| compound | space group | case | theory | remark | result |
|---|---|---|---|---|---|
| Cs2La2SSe3 | P3m1 | - | DFT-PBEsol | - | orientationally averaged effective hole mass (harmonic average) 0.859 mₑ; VRH shear modulus G 19.10 GPa; VRH Young's modulus 48.62 GPa; c$_{11}$ 61.77 GPa; c$_{12}$ 24.14 GPa |
| CuAuAl$_{2}$Se$_{4}$ (copper gold aluminum selenide) | I$\bar{4}$ | at 2 GPa | MVS | - | orientationally averaged effective hole mass (harmonic average) 0.710 mₑ |
| Li2In2Te3S | C2 | - | DFT-PBEsol | - | orientationally averaged effective hole mass (harmonic average) 0.334 mₑ |
| lithium thioantimonate(III) | R$\bar{3}$ | -1% biaxial strain in the (0001) plane | DFT (LDA) | - | orientationally averaged effective hole mass (harmonic average) 0.848 mₑ |
| NaNbS$_{2}$ (sodium niobium sulfide) | P$\bar{6}$m2 | -1% biaxial strain in the (0001) plane | DFT (LDA) | - | orientationally averaged effective hole mass (harmonic average) 0.662 mₑ |
| BiOF | R-3m | +3% shear strain between [1-100] and [0001] | r2SCAN+D4 | doubtful | orientationally averaged effective hole mass (harmonic average) 1.678 mₑ |
| Ba$_{2}$BiPO$_{2}$Te$_{3}$ | Cm | - | DFT-PBEsol | - | orientationally averaged effective hole mass (harmonic average) 0.280 mₑ |
| HfZr3O8 | C222 | on the lattice of HfTi3O8 | LAK | - | orientationally averaged effective hole mass (harmonic average) 1.194 mₑ |
| ilmenite-type zinc metatitanate | R$\bar{3}$ | -1% uniaxial strain along [0001] | DFT (LDA) | doubtful | orientationally averaged effective hole mass (harmonic average) 1.420 mₑ |
| MgCdZn$_{5}$O$_{7}$ (magnesium cadmium zinc oxide) | R3m | - | DFT-r2SCAN | - | orientationally averaged effective hole mass (harmonic average) 0.786 mₑ |
| Ca$_{2}$SbI | P3m1 | - | SCAN | doubtful | orientationally averaged effective hole mass (harmonic average) 0.840 mₑ |
| Ba$_{2}$CaSe$_{2}$F$_{2}$ | P$\bar{4}$m2 | - | DFT-r2SCAN | doubtful | orientationally averaged effective hole mass (harmonic average) 1.159 mₑ |